First-principles data

cubic Cu2LiSi (#225), at 5 GPa by WC -> calculated VBM–CBM gap 0.00 eV
trigonal ZrKCsF6 (#149), biaxially strained by -4.5% in the (10-10) plane by LAK -> calculated VBM–CBM gap 7.23 eV
Be3HgS3Se (R3m) by SOGGA11-X -> calculated VBM–CBM gap 2.95 eV
Tl2Se (P-3m1) by r²SCAN+SOC -> calculated VBM–CBM gap 0.00 eV
monoclinic NbP2 (#12), uniaxial ε_[010] = +3.6%, ε⊥ = 0 by PBEsol+DMFT -> calculated VBM–CBM gap 0.00 eV
tetragonal AlGaAg2O4 (#82) by HSE06 -> calculated VBM–CBM gap 2.00 eV
monoclinic Sc4S2TeSeH4 (#12) by SCAN -> calculated VBM–CBM gap 1.25 eV
orthorhombic SiCN2 (#31), biaxially strained by +2% in the (001) plane by PBEsol+D3(BJ) -> calculated VBM–CBM gap 1.59 eV
orthorhombic BiSbTe3 (#31) by M06 -> calculated VBM–CBM gap 1.47 eV
tetragonal TiSi (#123), in the unit cell of TiAl by PBEsol -> calculated VBM–CBM gap 0.00 eV [experiment: unstrained TiSi (Pnma): band gap 0 eV (metallic, no gap)]
tetragonal Zn4Ni3Hf (#139), in the unit cell of HfTi3Zn4 by PBEsol+SOC -> calculated VBM–CBM gap 0.00 eV
orthorhombic AuRb4Cl3 (#65), in the unit cell of Rb4AuBr3 by r²SCAN0 -> calculated VBM–CBM gap 4.83 eV
orthorhombic Ga3Nb3Ti3ZrHf2 (#35) by r2SCAN -> calculated VBM–CBM gap 0.00 eV
KTaAs2 (I-42d) by GW (G0W0@HSE06) -> calculated VBM–CBM gap 1.11 eV
trigonal SnO2 (#154) by MN15-L -> calculated VBM–CBM gap 2.51 eV [experiment: SnO2 (phase not stated): band gap 3.6 eV (macroscopic bulk)]
monoclinic Na3Cs2H5 (#12) by DD-r²SCANH -> calculated VBM–CBM gap 5.34 eV